DFT results

[HSE06] ZrHfO₄ in Pc, (Al_Zr + W_Hf) complex, polar orthorhombic phase, Hf and Zr in alternate (001) planes, charge -3, spin 1, about C1 symmetry, nucleus: Hf with 7 O at 2.07 to 2.22 Å, 3.31 Å from the atom with the most spin: net spin on the atom (in its Voronoi cell) = 0.023 electrons, net d spin on the atom (in its PAW sphere) = 0.019 electrons
[r2SCAN] sapphire (Al₂O₃), (C_Al + Y_Al) complex, charge -1, C1 symmetry, local vibrational mode: the highest of 2 found about its light atoms (remark: its lab check passed, but had no case like this; the structure may be metastable in r2SCAN): harmonic wavenumber = 1012 cm-1, harmonic wavenumber (¹³C in place of ¹²C at the defect's C) = 984 cm-1, harmonic wavenumber (¹⁸O in place of ¹⁶O at an O 1.46 Å from the defect's C) = 1006 cm-1
[ωB97M-V//r²SCAN+rVV10] hydroxylated α-cristobalite SiO₂(101) with 4.9 single silanols per nm², reaction O-Ta(NMe2)4* + NH3 → O-Ta(NH2)(NMe2)3* + HNMe2 (co-reactant's ligand exchange; following O-H* + Ta(NMe2)5 → O-Ta(NMe2)4* + HNMe2; the grafted Ta is bonded to one O of the surface), in-plane supercell area 1.63 nm² (remark: r2SCAN+rVV10 missed its lab check on barriers; a barrierless path may exist; a lower path may exist; the saddle may be that of another motion): activation barrier (from the adsorbed state) = 0.48 eV, transition-state energy (relative to the separated reactants) = -0.12 eV, reverse barrier (from an intermediate) = 0.83 eV, overall barrier (largest rise from any state to a later one, desorption included) = 1.20 eV
[r²SCAN+rVV10] tetragonal (P42/nmc) ZrO2 with Nd on 6.25% of the cation sites and compensating vacancies on 1.56% of the O sites, clamped to the polar phase's (111) plane at -2% biaxial strain, in its own lowest orientation, one quasi-random Zr30Nd2O63 cell (remark: not checked against measurements): shortest edge of the pseudocubic cell = 5.090 Å, middle edge of the pseudocubic cell = 5.121 Å, longest edge of the pseudocubic cell = 5.183 Å
[r2SCAN] HfO2 in Pca21, N on O's site, on the O site with 3 Hf neighbours at a mean 2.10 Å, net spin 1 μB at charge 0 and 0 μB at charge -1, in a metastable form at charge -1 (remark: such values missed their lab check): relaxation energy (charge 0, from the geometry of charge -1) = 1.09 eV, Huang Rhys factor (charge 0, from the geometry of charge -1) = 32, effective phonon energy (charge 0, along the 0/-1 configuration coordinate) = 28 meV, relaxation energy (charge -1, from the geometry of charge 0) = 1.14 eV, Huang Rhys factor (charge -1, from the geometry of charge 0) = 32, effective phonon energy (charge -1, along the 0/-1 configuration coordinate) = 30 meV
[r²SCAN+rVV10] pristine cobalt (0001) substrate, C atom (in CO; bonded to O, and to Co of the surface) of the adsorbed product of the step CCTBA → CO* + C11H10Co2O5* (CCTBA dissociates at its Co-C bond), 1.19 nm⁻² coverage (remark: the product may have lower forms): bond length C-O = 1.16 Å, bond length C-Co (to the surface) = 1.76 Å, height above the adsorbate-free surface's top heavy atom = 1.7 Å
[r²SCAN+rVV10] 8-formula-unit BaTiO₃ perovskite supercell with 2 Na substituted for Ba and 2 Nb for Ti, one SQS realization, zero-stress geometry, s.g. Cm (remark: not checked against measurements): effective coordination number of Ba = 11.8, largest displacement of Ba from its ideal site = 0.13 Å, mean bond length of Ti = 1.940 Å, shortest bond of Ti = 1.810 Å, effective coordination number of Ti = 5, largest displacement of Ti from its ideal site = 0.24 Å
[harmonic transition-state theory on optB88-vdW//rev-vdW-DF2] elementary step CH₃CH(CH₃)NH* → CH₃CH(CH₃)N* + H* at the Co/Si-terminated (110) surface of CoSi₂ (remark: the same calculation in rev-vdW-DF2 missed its lab check on barriers): log10 of the forward rate constant in s⁻¹ (200 °C) = 2.9, log10 of the forward rate constant in s⁻¹ (300 °C) = 4.7, log10 of the forward rate constant in s⁻¹ (400 °C) = 6.0, log10 of the backward rate constant in s⁻¹ (300 °C, per site at unit coverages) = 4.1
[r2SCAN] interfacial Mn in the Rh(111)/SiO₂(0001) coincidence interface (crystalline SiO₂, α-quartz structure, O-terminated), most favorable segregation site, 1 solute per 0.81 nm², supercell with 13:4 surface cells, rotation angle 13.9°, in-plane strains in SiO₂ of -1.5% and -1.5% (remark: an idealized interface, with no sites tried inside the SiO2): Bader charge of the Mn solute = 1.59 e, Hirshfeld magnetic moment of the Mn solute = 3.29 μB, Voronoi volume of the Mn solute = 11.0 Å³
[r²SCAN+rVV10] a single Hf adatom on monolayer 1T-HfS2 (remark: this method missed its lab check on barriers; may depend on the cell and k-mesh; assumes that the spin changes freely along the path): hopping diffusion barrier in the easiest direction = 0.823 eV
[r²SCAN ΔSCF] hafnon (HfSiO₄), (Si_Hf + V_O) complex, charge -2, atom: Hf with 7 O at 2.03 to 2.34 Å, 2.2 Å from the defect (remark: such values missed their lab check, which had only other elements; the frozen core may make Hf's shifts 10 to 20% too large): core-level Hf 4f binding-energy shift (relative to the perfect crystal) = -1.28 eV, initial-state part of the Hf 4f shift (relative to the perfect crystal) = -0.90 eV, final-state (screening) part of the Hf 4f shift (relative to the perfect crystal) = -0.38 eV
[HSE06] Si dangling bond back-bonded to two O atoms and one Si atom near the SiO₂/Si₀.₇₅Ge₀.₂₅(110) interface (Si₀.₇₅Ge₀.₂₅ strained to Si), 1.4 Å into the amorphous SiO2 from interface 1, total charge 0, reaction: Si• + H2S → Si-SH + H (remark: one path at one site in one model; the bonds that change differ from those named; the released atom ends up bonded, not free; an end point may not be fully relaxed; more than one step, with one saddle converged; not checked against measurements): reverse barrier = 1.53 eV